Relaxed structures from a DFT study of Cl on C's site next to P on Si's site in SiC (P63mc)

They can include metastable forms and reference structures, such as a clean host or a free molecule. Learned potentials proposed many of the starting structures, and made any amorphous part.

A periodic cell (C199ClPSi199), relaxed in HSE06:
400
Lattice="15.3638 0 0 -7.6819 13.3055 0 0 0 20.1123" pbc="T T T"
Si 6.145 0.001 -0.001
Si 9.219 0.001 -0.001
Si 7.682 2.662 -0.001
Si 7.682 7.984 -0.001
Si -6.146 10.643 -0.002
Si -3.074 10.644 0
Si 0 10.645 -0.001
Si 3.073 10.644 0
Si 6.146 10.643 -0.002
C 6.145 0.001 1.885
C 9.219 0.001 1.885
C 1.538 2.66 1.873
C 4.611 2.662 1.878
C 7.682 2.662 1.885
C 10.752 2.662 1.878
C 13.826 2.66 1.873
C 0 5.325 1.872
C 3.08 5.327 1.868
C 6.147 5.324 1.883
C 9.217 5.324 1.883
C 12.284 5.327 1.868
C -4.611 7.984 1.883
C -1.539 7.985 1.878
C 1.539 7.985 1.878
C 4.61 7.984 1.883
C 7.682 7.984 1.885
C -6.146 10.643 1.884
C -3.074 10.645 1.885
C 0 10.645 1.884
C 3.073 10.645 1.885
C 6.146 10.643 1.884
C -4.609 13.303 1.88
C 4.609 13.303 1.88
C 7.682 13.297 1.87
Si 0 1.763 2.488
Si 3.077 1.772 2.502
Si 6.145 1.775 2.512
Si 9.218 1.775 2.512
Si 12.287 1.772 2.502
Si -1.545 4.441 2.487
Si 1.545 4.441 2.487
Si 4.61 4.436 2.506
Si 7.682 4.436 2.512
Si 10.753 4.436 2.506
Si -3.074 7.098 2.508
Si 0 7.103 2.502
Si 3.073 7.098 2.508
Si 6.145 7.097 2.513
Si 9.218 7.097 2.513
Si -4.609 9.757 2.513
Si -1.537 9.757 2.512
Si 1.537 9.757 2.512
Si 4.609 9.757 2.513
Si 7.682 9.757 2.513
Si -6.146 12.417 2.508
Si -3.073 12.418 2.512
Si 0 12.42 2.511
Si 3.073 12.418 2.512
Si 6.146 12.417 2.508
C 0 1.742 4.365
C 3.076 1.772 4.386
C 6.145 1.775 4.404
C 9.218 1.775 4.404
C 12.287 1.772 4.386
C 4.614 4.435 4.399
C 7.682 4.436 4.404
C 10.749 4.435 4.399
C -1.562 4.45 4.364
C 1.562 4.45 4.364
C -3.075 7.099 4.401
C 0 7.103 4.383
C 3.075 7.099 4.401
C 6.145 7.097 4.406
C 9.219 7.097 4.406
C -4.609 9.757 4.406
C -1.537 9.758 4.403
C 1.537 9.758 4.403
C 4.609 9.757 4.406
C 7.682 9.757 4.406
C -6.144 12.415 4.404
C -3.073 12.418 4.405
C 0 12.421 4.401
C 3.073 12.418 4.405
C 6.144 12.415 4.404
Si 3.072 0.005 5.017
Si 6.145 0.001 5.023
Si 9.218 0.001 5.023
Si 12.291 0.005 5.017
Si -1.518 2.672 4.973
Si 1.518 2.672 4.973
Si 4.604 2.66 5.016
Si 7.682 2.662 5.023
Si 10.76 2.66 5.016
Si 0 5.308 4.974
Si 3.079 5.324 5.009
Si 6.146 5.322 5.024
Si 9.217 5.322 5.024
Si 12.284 5.324 5.009
Si -4.608 7.984 5.027
Si -1.532 7.981 5.02
Si 1.532 7.981 5.02
Si 4.607 7.984 5.027
Si 7.682 7.983 5.027
Si -6.144 10.642 5.025
Si -3.071 10.643 5.026
Si 0 10.646 5.02
Si 3.071 10.643 5.026
Si 6.144 10.642 5.025
Si 7.682 13.299 5.012
P 0 3.549 6.716
C 0 0.003 6.917
C 3.07 0.005 6.911
C 6.145 0.002 6.911
C 9.219 0.002 6.911
C 12.293 0.005 6.911
C 1.554 2.648 6.894
C 13.81 2.648 6.894
C 4.601 2.66 6.91
C 7.682 2.661 6.911
C 10.762 2.66 6.91
C 0 5.342 6.891
C 3.072 5.316 6.904
C 6.144 5.322 6.912
C 9.219 5.322 6.912
C 12.292 5.316 6.904
C -4.606 7.982 6.915
C -1.531 7.976 6.908
C 1.53 7.976 6.908
C 4.605 7.982 6.915
C 7.682 7.983 6.914
C -6.145 10.644 6.914
C -3.071 10.643 6.912
C 0 10.649 6.901
C 3.07 10.643 6.912
C 6.145 10.644 6.914
Si 1.536 0.88 7.54
Si 4.61 0.886 7.539
Si 7.682 0.887 7.54
Si 10.753 0.886 7.539
Si 13.828 0.88 7.54
Si 6.145 3.549 7.537
Si 9.218 3.549 7.537
Si 3.075 3.553 7.539
Si 12.288 3.553 7.539
Si -1.546 6.207 7.548
Si 1.546 6.207 7.548
Si 4.608 6.209 7.543
Si 7.682 6.209 7.541
Si 10.755 6.209 7.543
Si 0 8.878 7.539
Si 6.143 8.867 7.543
Si 9.221 8.867 7.543
Si -4.606 11.527 7.539
Si -1.534 11.531 7.541
Si 1.534 11.531 7.541
Si 4.606 11.527 7.539
Si 7.682 11.525 7.542
Si -3.066 8.868 7.553
Si 3.066 8.868 7.553
C 1.546 0.853 9.441
C 4.612 0.885 9.435
C 7.682 0.889 9.434
C 10.752 0.885 9.435
C 13.818 0.853 9.441
C 3.091 3.546 9.441
C 12.272 3.546 9.441
C 6.152 3.55 9.432
C 9.212 3.55 9.432
C -1.594 6.219 9.415
C 1.594 6.219 9.415
C 4.612 6.206 9.435
C 7.682 6.208 9.434
C 10.752 6.206 9.435
C -3.067 8.877 9.441
C 0 8.912 9.415
C 3.067 8.877 9.441
C 6.144 8.866 9.434
C 9.219 8.866 9.434
C -4.606 11.521 9.432
C -1.539 11.539 9.433
C 1.538 11.539 9.433
C 4.606 11.521 9.432
C 7.682 11.526 9.436
Cl 0 3.542 9.454
Si 4.642 2.653 10.065
Si 7.682 2.66 10.056
Si 10.721 2.653 10.065
Si -3.079 5.333 10.071
Si 3.078 5.333 10.071
Si 6.147 5.327 10.058
Si 9.217 5.327 10.058
Si -4.598 7.987 10.057
Si -1.497 7.992 10.093
Si 1.497 7.992 10.093
Si 4.598 7.987 10.057
Si 7.682 7.982 10.056
Si -3.067 10.637 10.057
Si 3.067 10.637 10.057
Si 6.142 10.635 10.057
Si 9.222 10.635 10.057
Si 0 10.656 10.054
Si -4.582 13.27 10.064
Si -1.532 13.302 10.058
Si 1.531 13.302 10.058
Si 4.581 13.27 10.064
Si 7.682 13.282 10.076
Si 1.777 2.511 10.17
Si 13.586 2.511 10.17
Si 0 5.991 10.316
C 6.147 0.003 11.945
C 9.216 0.003 11.945
C 4.616 2.66 11.949
C 7.682 2.662 11.942
C 10.747 2.66 11.949
C 6.146 5.321 11.943
C 9.218 5.321 11.943
C 4.615 7.982 11.943
C 7.682 7.982 11.941
C 10.749 7.982 11.943
C -6.145 10.642 11.942
C 0 10.648 11.945
C 6.144 10.642 11.942
C -3.075 10.654 11.944
C 3.075 10.654 11.944
C -4.604 13.301 11.948
C 4.603 13.301 11.948
C 1.556 2.644 11.976
C 13.808 2.644 11.976
C -3.072 5.324 11.951
C 0 5.292 12.02
C 3.072 5.324 11.951
C -1.573 8.015 11.976
C 1.572 8.015 11.976
C 7.682 13.299 11.951
Si 0 7.131 12.525
Si 0 1.761 12.587
Si 3.103 1.756 12.603
Si 6.152 1.773 12.577
Si 9.211 1.773 12.577
Si 12.261 1.756 12.603
Si -1.539 4.438 12.59
Si 1.539 4.438 12.59
Si 4.612 4.438 12.577
Si 7.682 4.436 12.573
Si 10.752 4.438 12.577
Si -3.078 7.111 12.583
Si 3.077 7.111 12.583
Si 6.146 7.098 12.569
Si 9.217 7.098 12.569
Si -4.604 9.755 12.571
Si -1.546 9.768 12.585
Si 1.545 9.768 12.585
Si 4.603 9.755 12.571
Si 7.682 9.755 12.571
Si -6.141 12.409 12.578
Si -3.066 12.415 12.576
Si 0 12.417 12.574
Si 3.066 12.415 12.576
Si 6.14 12.409 12.578
C 0 1.775 14.467
C 3.078 1.771 14.478
C 6.147 1.775 14.466
C 9.217 1.775 14.466
C 12.285 1.771 14.478
C -1.542 4.433 14.473
C 1.542 4.433 14.473
C 4.611 4.435 14.466
C 7.682 4.436 14.463
C 10.753 4.435 14.466
C -3.075 7.096 14.472
C 0 7.112 14.458
C 3.074 7.096 14.472
C 6.146 7.097 14.462
C 9.218 7.097 14.462
C -4.608 9.758 14.463
C -1.536 9.768 14.474
C 1.535 9.768 14.474
C 4.607 9.758 14.463
C 7.682 9.758 14.462
C -6.144 12.418 14.466
C -3.072 12.42 14.467
C 0 12.423 14.466
C 3.071 12.42 14.467
C 6.144 12.418 14.466
Si 6.147 0 15.088
Si 9.217 0 15.088
Si -1.539 2.664 15.091
Si 1.538 2.664 15.091
Si 4.615 2.664 15.092
Si 7.682 2.663 15.087
Si 10.748 2.664 15.092
Si 0 5.339 15.075
Si 3.076 5.325 15.09
Si 6.147 5.324 15.084
Si 9.217 5.324 15.084
Si 12.288 5.325 15.09
Si -4.609 7.984 15.086
Si -1.53 7.987 15.082
Si 1.53 7.987 15.082
Si 4.608 7.984 15.086
Si 7.682 7.983 15.083
Si -6.144 10.641 15.085
Si -3.071 10.645 15.089
Si 0 10.649 15.092
Si 3.071 10.645 15.089
Si 6.144 10.641 15.085
Si -4.606 13.301 15.093
Si 4.606 13.301 15.093
Si 7.682 13.303 15.088
C 0 -0.001 16.97
C 3.073 -0.001 16.974
C 6.146 0.001 16.972
C 9.218 0.001 16.972
C 12.291 -0.001 16.974
C -1.537 2.66 16.971
C 1.537 2.66 16.971
C 4.611 2.662 16.973
C 7.682 2.662 16.971
C 10.753 2.662 16.973
C 0 5.325 16.965
C 3.075 5.323 16.973
C 6.146 5.323 16.969
C 9.217 5.323 16.969
C 12.289 5.323 16.973
C -4.611 7.985 16.97
C -1.538 7.987 16.971
C 1.538 7.987 16.971
C 4.611 7.985 16.97
C 7.682 7.984 16.969
C -6.146 10.644 16.969
C -3.074 10.646 16.973
C 0 10.648 16.976
C 3.074 10.646 16.973
C 6.145 10.644 16.969
Si 1.537 0.886 17.598
Si 4.61 0.887 17.601
Si 7.682 0.888 17.601
Si 10.754 0.887 17.601
Si 13.827 0.886 17.598
Si 3.074 3.55 17.598
Si 12.29 3.55 17.598
Si 0 3.552 17.595
Si 6.147 3.551 17.6
Si 9.217 3.551 17.6
Si -1.536 6.213 17.595
Si 1.536 6.213 17.595
Si 4.611 6.212 17.597
Si 7.682 6.211 17.598
Si 10.753 6.212 17.597
Si -3.073 8.871 17.599
Si 0 8.871 17.598
Si 3.073 8.871 17.599
Si 6.146 8.87 17.599
Si 9.218 8.87 17.599
Si -4.61 11.53 17.601
Si -1.537 11.532 17.602
Si 1.537 11.532 17.602
Si 4.609 11.53 17.601
Si 7.682 11.529 17.596
C 1.536 0.886 19.486
C 4.609 0.887 19.49
C 7.682 0.888 19.491
C 10.755 0.887 19.49
C 13.827 0.886 19.486
C 0 3.549 19.484
C 3.074 3.549 19.486
C 6.147 3.55 19.489
C 9.217 3.55 19.489
C 12.29 3.549 19.486
C -1.538 6.211 19.484
C 1.537 6.211 19.484
C 4.613 6.212 19.486
C 7.682 6.211 19.489
C 10.751 6.212 19.486
C -3.075 8.872 19.489
C 0 8.872 19.489
C 3.075 8.872 19.489
C 6.146 8.871 19.49
C 9.217 8.871 19.49
C -4.61 11.53 19.49
C -1.537 11.532 19.492
C 1.537 11.532 19.492
C 4.61 11.53 19.49
C 7.682 11.528 19.485
Si 3.072 -0.001 20.108
Si -1.537 2.661 20.103
Si 1.537 2.661 20.103
Si 4.61 2.662 20.107
Si 10.753 2.662 20.107
Si 0 5.325 20.102
Si 3.076 5.326 20.101
Si 6.146 5.324 20.11
Si 9.217 5.324 20.11
Si 12.287 5.326 20.101
Si -4.61 7.985 20.11
Si -1.538 7.985 20.106
Si 1.537 7.985 20.106
Si 4.61 7.985 20.11
Si 4.609 13.304 20.108
Si 7.682 13.301 20.102

A periodic cell (C199ClPSi199, charge +2), relaxed in DD-r2SCAN (15.1% exact exchange):
400
Lattice="15.3472 0 0 -7.6736 13.291 0 0 0 20.0951" pbc="T T T"
Si 4.601 2.658 0.002
Si 7.673 2.658 0
Si 10.745 2.658 0.002
Si -3.066 5.32 0.008
Si 3.065 5.32 0.008
Si 6.137 5.313 0.001
Si 9.209 5.313 0.001
Si -1.534 7.974 -0.001
Si 1.533 7.974 -0.001
Cl -0.001 0.001 1.842
C 6.147 0.006 1.88
C 9.2 0.006 1.88
C 1.558 2.665 1.866
C 4.593 2.656 1.888
C 7.673 2.659 1.885
C 10.753 2.656 1.888
C 13.789 2.665 1.866
C -3.067 5.328 1.89
C 3.066 5.328 1.89
C 6.137 5.311 1.885
C 9.209 5.311 1.885
C -0.001 5.37 1.859
C -1.54 7.986 1.884
C 1.539 7.986 1.884
C 4.602 7.961 1.88
C 7.673 7.97 1.883
C 10.744 7.961 1.88
C -3.067 10.631 1.883
C -0.001 10.638 1.884
C 3.066 10.631 1.883
C 6.128 10.599 1.874
C 9.218 10.599 1.874
C -4.583 13.284 1.878
C 4.582 13.284 1.878
Si 3.071 1.772 2.531
Si 6.139 1.779 2.517
Si 9.207 1.779 2.517
Si 12.275 1.772 2.531
Si 4.594 4.438 2.517
Si 7.673 4.43 2.515
Si 10.752 4.438 2.517
Si -1.506 4.464 2.534
Si 1.505 4.464 2.534
Si -3.065 7.087 2.516
Si -0.001 7.114 2.507
Si 3.064 7.087 2.516
Si 6.136 7.078 2.515
Si 9.21 7.078 2.515
Si -4.574 9.704 2.516
Si -1.529 9.746 2.515
Si 1.528 9.746 2.515
Si 4.573 9.704 2.516
Si 7.673 9.721 2.529
Si -3.025 12.397 2.518
Si -0.001 12.406 2.515
Si 3.023 12.397 2.518
Si -5.868 12.236 2.612
Si 5.867 12.236 2.612
P -0.001 2.576 2.776
C -0.001 1.82 4.4
C 3.064 1.775 4.413
C 6.138 1.775 4.405
C 9.208 1.775 4.405
C 12.282 1.775 4.413
C 4.605 4.434 4.407
C 7.673 4.432 4.404
C 10.742 4.434 4.407
C -1.552 4.454 4.422
C 1.551 4.454 4.422
C -3.072 7.098 4.406
C -0.001 7.099 4.4
C 3.071 7.098 4.406
C 6.138 7.089 4.404
C 9.208 7.089 4.404
C -4.603 9.746 4.403
C 4.602 9.746 4.403
C 7.673 9.746 4.41
C -1.535 9.752 4.403
C 1.534 9.752 4.403
C -6.122 12.395 4.41
C -3.066 12.408 4.404
C -0.001 12.409 4.403
C 3.065 12.408 4.404
C 6.121 12.395 4.41
Si -0.001 0.007 4.994
Si 6.145 0.006 5.032
Si 9.201 0.006 5.032
Si 4.611 2.668 5.032
Si 7.673 2.663 5.029
Si 10.735 2.668 5.032
Si -0.001 5.331 5.034
Si 3.081 5.333 5.039
Si 6.14 5.316 5.029
Si 9.206 5.316 5.029
Si 12.265 5.333 5.039
Si -1.534 7.979 5.028
Si 1.533 7.979 5.028
Si 4.603 7.97 5.032
Si 7.673 7.963 5.032
Si 10.743 7.97 5.032
Si -3.064 10.632 5.032
Si -0.001 10.636 5.029
Si 3.062 10.632 5.032
Si 3.093 0.014 5.05
Si 12.253 0.014 5.05
Si 1.563 2.698 5.069
Si 13.783 2.698 5.069
Si 6.135 10.606 5.05
Si 9.211 10.606 5.05
C -0.001 0.011 6.876
C 3.07 0.003 6.916
C 6.139 0.003 6.911
C 9.208 0.003 6.911
C 12.276 0.003 6.916
C -1.539 2.666 6.928
C 1.538 2.666 6.928
C 4.604 2.662 6.912
C 7.673 2.661 6.91
C 10.742 2.662 6.912
C -3.075 5.324 6.919
C -0.001 5.324 6.914
C 3.074 5.324 6.919
C 6.139 5.319 6.911
C 9.207 5.319 6.911
C -4.606 7.978 6.912
C -1.535 7.979 6.91
C 1.534 7.979 6.91
C 4.605 7.978 6.912
C 7.673 7.976 6.911
C -6.139 10.635 6.915
C -3.07 10.635 6.91
C -0.001 10.636 6.909
C 3.069 10.635 6.91
C 6.138 10.635 6.915
Si 1.536 0.891 7.54
Si 4.609 0.892 7.546
Si 7.673 0.89 7.542
Si 10.737 0.892 7.546
Si 13.81 0.891 7.54
Si 6.141 3.548 7.542
Si 9.205 3.548 7.542
Si -1.537 6.209 7.544
Si 1.536 6.209 7.544
Si 4.607 6.206 7.546
Si 7.673 6.202 7.543
Si 10.739 6.206 7.546
Si -3.069 8.862 7.542
Si -0.001 8.863 7.541
Si 3.068 8.862 7.542
Si 6.139 8.857 7.546
Si 9.207 8.857 7.546
Si -4.6 11.519 7.545
Si -1.533 11.521 7.541
Si 1.532 11.521 7.541
Si 4.599 11.519 7.545
Si 7.673 11.524 7.535
Si -0.001 3.558 7.551
Si 3.078 3.555 7.551
Si 12.268 3.555 7.551
C 1.532 0.887 9.424
C 4.604 0.889 9.43
C 7.673 0.888 9.428
C 10.742 0.889 9.43
C 13.814 0.887 9.424
C -0.001 3.548 9.433
C 3.071 3.547 9.434
C 6.139 3.546 9.429
C 9.207 3.546 9.429
C 12.275 3.547 9.434
C -1.536 6.205 9.43
C 1.535 6.205 9.43
C 4.606 6.205 9.432
C 7.673 6.204 9.429
C 10.74 6.205 9.432
C -3.07 8.862 9.428
C -0.001 8.863 9.428
C 3.069 8.862 9.428
C 6.139 8.863 9.43
C 9.207 8.863 9.43
C -4.604 11.521 9.428
C -1.535 11.521 9.427
C 1.534 11.521 9.427
C 4.603 11.521 9.428
C 7.673 11.525 9.42
Si -0.001 0.002 10.049
Si 3.07 0.002 10.048
Si 6.14 0.001 10.05
Si 9.206 0.001 10.05
Si 12.276 0.002 10.048
Si -1.536 2.662 10.05
Si 1.535 2.662 10.05
Si -6.139 10.635 10.047
Si -3.068 10.633 10.049
Si -0.001 10.634 10.049
Si 3.067 10.633 10.049
Si 6.138 10.635 10.047
Si 4.606 2.661 10.052
Si 7.673 2.66 10.051
Si 10.74 2.661 10.052
Si -3.071 5.321 10.052
Si -0.001 5.322 10.052
Si 3.07 5.321 10.052
Si 6.139 5.318 10.052
Si 9.207 5.318 10.052
Si -4.604 7.976 10.051
Si -1.535 7.977 10.05
Si 1.534 7.977 10.05
Si 4.603 7.976 10.051
Si 7.673 7.974 10.051
C -0.001 0.001 11.931
C 3.069 0.001 11.931
C 6.139 0.001 11.932
C 9.207 0.001 11.932
C 12.277 0.001 11.931
C -1.535 2.659 11.932
C 1.534 2.659 11.932
C 4.605 2.659 11.934
C 7.673 2.659 11.934
C 10.741 2.659 11.934
C -3.071 5.318 11.934
C -0.001 5.318 11.933
C 3.07 5.318 11.934
C 6.139 5.316 11.934
C 9.207 5.316 11.934
C -4.605 7.975 11.932
C -1.535 7.976 11.933
C 1.534 7.976 11.933
C 4.604 7.975 11.932
C 7.673 7.974 11.932
C -6.14 10.634 11.93
C -3.069 10.633 11.93
C -0.001 10.634 11.932
C 3.068 10.633 11.93
C 6.139 10.634 11.93
Si -0.001 1.773 12.556
Si 3.071 1.774 12.556
Si 6.139 1.773 12.56
Si 9.207 1.773 12.56
Si 12.275 1.774 12.556
Si -1.536 4.433 12.557
Si 1.534 4.433 12.557
Si 4.604 4.431 12.56
Si 7.673 4.43 12.561
Si 10.742 4.431 12.56
Si -3.069 7.089 12.56
Si -0.001 7.09 12.56
Si 3.068 7.089 12.56
Si 6.138 7.088 12.56
Si 9.208 7.088 12.56
Si -4.603 9.746 12.555
Si -1.534 9.747 12.558
Si 1.533 9.747 12.558
Si 4.602 9.746 12.555
Si 7.673 9.745 12.555
Si -6.139 12.405 12.554
Si -3.068 12.405 12.555
Si -0.001 12.405 12.559
Si 3.067 12.405 12.555
Si 6.138 12.405 12.554
C 3.07 1.772 14.447
C 12.276 1.772 14.447
C -1.535 4.432 14.447
C 1.534 4.432 14.447
C -3.069 7.088 14.45
C -0.001 7.089 14.45
C 3.068 7.088 14.45
C -4.601 9.744 14.445
C -1.534 9.746 14.449
C 1.533 9.746 14.449
C 4.6 9.744 14.445
C 7.673 9.744 14.445
C -6.139 12.403 14.448
C -3.067 12.403 14.445
C -0.001 12.404 14.45
C 3.066 12.403 14.445
C 6.137 12.403 14.448
C -0.001 1.771 14.45
C 6.139 1.772 14.451
C 9.207 1.772 14.451
C 4.604 4.43 14.451
C 7.673 4.429 14.452
C 10.742 4.43 14.451
C 6.138 7.087 14.45
C 9.208 7.087 14.45
Si 6.14 0 15.066
Si 9.206 0 15.066
Si -1.538 2.663 15.056
Si 1.537 2.663 15.056
Si 4.605 2.659 15.068
Si 7.673 2.658 15.07
Si 10.741 2.659 15.068
Si -0.001 5.318 15.066
Si 3.07 5.316 15.067
Si 6.139 5.315 15.07
Si 9.207 5.315 15.07
Si 12.276 5.316 15.067
Si -4.603 7.971 15.066
Si -1.535 7.974 15.068
Si 1.534 7.974 15.068
Si 4.602 7.971 15.066
Si 7.673 7.97 15.065
Si -6.135 10.625 15.052
Si -3.067 10.63 15.063
Si -0.001 10.632 15.067
Si 3.066 10.63 15.063
Si 6.133 10.625 15.052
Si -4.598 13.289 15.053
Si 4.597 13.289 15.053
Si 7.673 13.288 15.053
C -1.537 2.665 16.944
C 1.536 2.665 16.944
C -6.131 10.62 16.94
C 6.129 10.62 16.94
C -4.594 13.285 16.942
C 4.593 13.285 16.942
C 4.603 2.657 16.956
C 7.673 2.657 16.957
C 10.743 2.657 16.956
C -3.07 5.315 16.953
C -0.001 5.316 16.953
C 3.069 5.315 16.953
C 6.138 5.314 16.956
C 9.208 5.314 16.956
C -4.602 7.97 16.953
C -1.535 7.974 16.953
C 1.533 7.974 16.953
C 4.601 7.97 16.953
C 7.673 7.97 16.953
C -3.068 10.63 16.951
C -0.001 10.631 16.954
C 3.067 10.63 16.951
C -1.534 13.289 16.954
C 1.533 13.289 16.954
C 7.673 13.285 16.967
Si 1.565 0.9 17.526
Si 13.781 0.9 17.526
Si 7.673 11.473 17.523
Si 4.612 0.887 17.576
Si 7.673 0.886 17.579
Si 10.734 0.887 17.576
Si -0.001 3.549 17.573
Si 3.073 3.549 17.58
Si 6.139 3.543 17.583
Si 9.207 3.543 17.583
Si 12.273 3.549 17.58
Si -1.537 6.203 17.579
Si 1.536 6.203 17.579
Si 4.603 6.198 17.581
Si 7.673 6.196 17.582
Si 10.743 6.198 17.581
Si 6.135 8.847 17.573
Si 9.211 8.847 17.573
Si -3.068 8.857 17.578
Si -0.001 8.859 17.581
Si 3.067 8.857 17.578
Si -4.598 11.512 17.566
Si -1.533 11.517 17.579
Si 1.532 11.517 17.579
Si 4.597 11.512 17.566
C 1.553 0.888 19.438
C 13.793 0.888 19.438
C 7.673 11.478 19.434
C 4.602 0.884 19.473
C 7.673 0.886 19.472
C 10.744 0.884 19.473
C -0.001 3.546 19.472
C 3.064 3.541 19.478
C 6.136 3.54 19.477
C 9.21 3.54 19.477
C 12.282 3.541 19.478
C -1.539 6.204 19.468
C 1.538 6.204 19.468
C 4.602 6.196 19.472
C 7.673 6.198 19.475
C 10.744 6.196 19.472
C -3.071 8.858 19.472
C -0.001 8.861 19.473
C 3.069 8.858 19.472
C 6.137 8.853 19.47
C 9.209 8.853 19.47
C -4.602 11.512 19.465
C -1.535 11.518 19.472
C 1.534 11.518 19.472
C 4.601 11.512 19.465
Si 7.673 13.276 19.654
Si -1.529 2.666 20.079
Si 1.528 2.666 20.079
Si -0.001 5.338 20.088
Si -4.599 7.964 20.089
Si 4.598 7.964 20.089
Si 7.673 7.965 20.092
Si -6.12 10.614 20.071
Si -3.061 10.625 20.089
Si -0.001 10.63 20.093
Si 3.06 10.625 20.089
Si 6.119 10.614 20.071
Si -4.589 13.275 20.074
Si -1.53 13.289 20.089
Si 1.529 13.289 20.089
Si 4.587 13.275 20.074
